Simulation summary

orthorhombic CuGeO3
functional: r2SCAN+rVV10
E_above_hull: 61 meV atom⁻¹
cohesive energy (E_coh): 4.75 eV/atom
mass density: 5.23 g/cm3
observed: density = 5.11 g/cm³

Bi3ScO6 (R-3), F-for-O substitution, on the 18f position with (x, y, z) = (0.02, 0.17, 0.88)
functional: HSE
transition level (-1/+1) above Ev: 2.78 eV
transition level (-1/+1) below Ec: 0.68 eV

chalcopyrite AgInSe2, (1 0 1) slab, top layer Se, then In, Se and In, from the bulk band edges
functional: HSE
ionization energy: 6.00 eV

AgPtO2 (P2/m), Cl-for-O substitution, crystallographic site 2n, (x, y, z) = (0.41, 0.5, 0.77)
functional: HSE
remark: further charges may be stable
transition level (-1/+1) above Ev: 1.61 eV
transition level (-1/+1) below Ec: 0.05 eV

MnxCo1−xB (x = 0.25) (Pnma), randomly substituted solid solution
functional: r²SCAN
mean atomic volume: 7.8 Å3/atom

4H-SiC (P63mc), O-for-C substitution next to a C-on-Si antisite
functional: HSE
complex binding energy for C_Si (q = 0) + O_C (q = +2) → (C_Si–O_C) (q = +2) (isolated defects minus complex): 1.47 eV
complex binding energy for C_Si (q = 0) + O_C (q = +1) → (C_Si–O_C) (q = +1) (isolated defects minus complex): 2.29 eV
complex binding energy for C_Si (q = 0) + O_C (q = 0) → (C_Si–O_C) (q = 0) (isolated defects minus complex): 2.10 eV

Eu3Pd4As4 (Pmmm), (0 0 1) slab, top layer a half layer of Eu, then As
functional: r²SCAN
tensile surface stress τ averaged over in-plane directions: 0.1 N/m

brownmillerite-type Sr2In2O5, F-for-O substitution, 8c site (0.02, 0.74, 0.24), most favorable growth conditions for this defect
functional: r2SCAN with HSE06 band edges
E_f(q = +1, EF = E_VBM): -1.33 eV
E_f(q = 0, EF = E_VBM): 0.95 eV

SmPdSn (Pnma), (001) surface, ending in Sm over PdSn
functional: r²SCAN
Δz of surface Sm (positive away from the slab center): -0.36 Å

Gd6MoO12 (R-3), neutral vacancy on the Gd sublattice, Gd-rich conditions
functional: r²SCAN
unrelaxed defect formation energy: 14.79 eV
change in net magnetisation: 6 μ_B

CaFe2(P2O7)2 (P-1), (1 1 2) slab, top layer O, then O and O, from the bulk band edges
functional: HSE
conduction band minimum below the vacuum level: 6.22 eV

C15 LaIr2, (1 1 1) slab, top layer a half layer of Ir, then La
functional: r²SCAN
Δz of surface Ir (positive away from the slab center): -0.17 Å

Ge7Si9 (Pm), (210) surface, ending in Ge7Si9 over Ge7Si9
functional: r²SCAN
mean surface excess energy per unit area: 1.44 J/m²
average tensile surface stress (τ11 + τ22)/2: 0.3 N/m

Ba2AlNbO6 (Fm-3m), Mn-for-Nb substitution
functional: r2SCAN with HSE06 band edges
unpaired-electron count n_unp at a net charge of +2: 2
unpaired-electron count n_unp at a net charge of -1: 3
unpaired-electron count n_unp at a net charge of -2: 4
unpaired-electron count n_unp at a net charge of -3: 5

MgCN2 (R-3m), Sc-for-Mg substitution
functional: r2SCAN with HSE06 band edges
remark: further charges may be stable
PL band width W(300 K) for hole capture by the -1 state: 0.93 eV

AlMo4S8 (F-43m), (3 1 1) slab, top layer Mo (out of AlMo), then 2 S and Mo, from the bulk band edges
functional: r²SCAN
conduction band minimum below the vacuum level: 3.83 eV

BiI3 (P-31m), Zr on Bi's site, in equilibrium with the phases into which the crystal would decompose
functional: r2SCAN+rVV10 with HSE06 band edges
E_form (EF at midgap): -0.03 eV

Zn4P6N12S (I-43m), C-for-N substitution, Δμ from equilibrium with the host's decomposition products
functional: r2SCAN with HSE06 band edges
E_form (EF at midgap): 1.94 eV

Sr2Bi3 (Pnna), (0 1 0) slab, top layer Bi, then Sr
functional: r2SCAN+rVV10
vacuum work function: 3.44 eV

marcasite-type RuTe2 (Pnnm), (1 1 0) slab, top layer Te, then Te and 2 Ru, from the bulk band edges
functional: HSE
conduction band minimum below the vacuum level: 3.98 eV

Ag2Ga2Se3S (C2), (1 1 0) slab, top layer Se, then Ga and Se, from the bulk band edges
functional: r²SCAN
ionization energy: 5.80 eV

Mn3AuN (Pm-3m), (1 1 0) slab, top layer a half layer of Mn, then MnAuN
functional: r²SCAN
magnetic moment within the atomic spheres of the uppermost Mn atoms: 3.61 μ_B

zinc-blende InP, interstitial Pt diffusion, charge state +1, unpaired electrons: 1
functional: RPA+ on r2SCAN's orbitals
remark: r2SCAN's gap at that k-point is only 0.33 eV in one structure, and the RPA is unsure at small gaps; The program warned of lost_moment
barrier to long-range migration in 3D: 0.95 eV

Ge2Sb2Se5 (P-3m1), (01-13) slab, top layer GeSbSe2, then Se, from the bulk band edges
functional: HSE
ionization energy: 4.47 eV

Sr3Si0.125Ge0.875O (Pnma), randomly substituted solid solution
functional: r2SCAN+rVV10
mean atomic volume: 25.4 Å3/atom

L21 Co2HfGa, (1 1 1) slab, top layer a half layer of Hf, then Co
functional: r²SCAN
Δz of surface Hf (positive away from the slab center): -0.10 Å

Aurivillius-phase SrBi2Ta2O9 (Cmc21), Li on Sr's site
functional: DD-RSH-CAM
zero-phonon transition energy for electron capture by the q = 0 defect: 3.31 eV
dFC (electron capture, initial charge state 0): 1.45 eV
mean phonon energy ħω for electron capture at q = 0: 54 meV
lower bound on the Huang–Rhys factor S for electron capture in charge state 0: 26.7
classical barrier for nonradiative electron capture in the 0 charge state: 0.60 eV
emission peak energy for radiative electron capture in charge state 0: 1.86 eV

MgNi4O8 (R-3m), (10-11) surface, ending in 2 O over 2 Ni, from the bulk band edges
functional: HSE
ionization energy: 8.40 eV

Bi14Mo5O36 (C2), Mo-on-Bi antisite, 4c site (0.24, 0.0, 0.81), most favorable growth conditions for this defect
functional: r2SCAN with HSE06 band edges
remark: further charges may be stable
E_form (EF at midgap): 0.04 eV

BaWO4 (P21/c), Ta-for-W substitution, on the 4e position, fractional coordinates 0.01, 0.16, 0.42
functional: r2SCAN with HSE06 band edges
remark: further charges may be stable
zero-phonon transition energy for electron capture by the q = 0 defect: 3.89 eV
dFC (electron capture, initial charge state 0): 1.35 eV
mean phonon energy ħω for electron capture at q = 0: 48 meV
lower bound on the Huang–Rhys factor S for electron capture in charge state 0: 28.2
classical barrier for nonradiative electron capture in the 0 charge state: 1.19 eV
emission peak energy for radiative electron capture in charge state 0: 2.54 eV

Sr2PO3N (Pnma), (1 0 1) slab, top layer 2 O, then Sr
functional: r²SCAN
theoretical Eg,surf: 2.42 eV

BaPr2NiO5 (Immm), (011) surface, ending in half a plane of Ba over O, from the bulk band edges
functional: r2SCAN+U
remark: 4f levels left out
conduction band minimum below the vacuum level: 0.55 eV